Computed values

| compound | symmetry | case | method | result |
|---|---|---|---|---|
| TaS2 | - | sheet, bilayer, parallel stacking, S above a hollow site | rev-vdW-DF2 | workfunction 6.2 eV |
| Ga2BeTe4 | No. 82 | - | HSE06 | E_form -0.4 eV per atom |